At the transition-state theory on ωB97M-V//r2SCAN+rVV10 level, the etch step (*O)2SiF(OH) + H2O(g) → (*O)SiF(OH)2 + *OH (H2O breaking the Si-O back bond) on amorphous SiO2 with an OH coverage of 4.1 nm⁻² (starting geometry around one Si atom: Si-F bond of 1.59 Å, Si-O bonds of 1.59, 1.61 and 1.63 Å, in a cell of 1.45 nm²) (remark: r2SCAN+rVV10 missed its lab check on barriers; one patch of a glass that a learned potential made; one site of one small amorphous model; the reference surface relaxed to a lower form; the surface is metastable, as it has a lower form) shows a log10 of the rate of crossing the barrier in s⁻¹ (from the gas at 1 Torr, per free site, 250 °C) of -5.2, a log10 of the rate of crossing the barrier in s⁻¹ (from the gas at 1 Torr, per free site, 600 °C) of -2.3, a log10 of the rate constant of crossing the barrier in s⁻¹ (from the adsorbed state, 25 °C) of -12.1, a log10 of the rate constant of crossing the barrier in s⁻¹ (from the adsorbed state, 250 °C) of -1.8 and a log10 of the rate constant of crossing the barrier in s⁻¹ (from the adsorbed state, 600 °C) of 3.7.
At the r2SCAN ΔSCF on r2SCAN+rVV10 geometries level, a C atom (bonded to H and 2 C; one of 2 alike) of intact adsorbed NiCp2 on clean RuAl(110) surface (surface coverage 1.00 nm⁻²) (remark: not checked against measurements; partly dissociated, with a bond stretched by over 18%) shows a core-level C 1s binding-energy shift (relative to C bonded to 4 H in gaseous CH4, after adding the adsorbate-free surface's work function) of -2.33 eV, an initial-state part of the C 1s shift (relative to C bonded to 4 H in gaseous CH4, after adding the adsorbate-free surface's work function) of 1.90 eV and a final-state (screening) part of the C 1s shift (relative to C bonded to 4 H in gaseous CH4, after adding the adsorbate-free surface's work function) of -4.23 eV.
At the r2SCAN with half a core hole level, an O atom (neighbours Ga at 1.80 Å (which has 4 O), Zn at 1.99 Å (4 O), In at 2.16 Å (6 O)) in amorphous InGaZnO4 generated with a cooling rate of 3 K/ps (defect-free quenched configuration #2, spectral broadening 1 eV, measured ZnO peak used as the energy calibration standard) (remark: not checked against measurements; a learned potential made the glass) shows a peak cross-section of the O K-edge absorption (1st of 3 peaks) of 1.08 Mb, a peak cross-section of the O K-edge absorption (2nd of 3 peaks) of 0.99 Mb and a peak cross-section of the O K-edge absorption (3rd of 3 peaks) of 0.46 Mb.
According to transition-state theory on HSE06//r2SCAN+rVV10 with r2SCAN+rVV10's prefactor, a single Al adatom on Si(111), with one Cl on each top Si atom (remark: the same calculation in r2SCAN+rVV10 missed its lab check on barriers; the program warned about an electronic state; may depend on the cell and k-mesh; only a scale, as the barrier is under 3 kT) has a rate per path of hopping in the easiest direction (400 °C) of 2.3e+11 s⁻¹.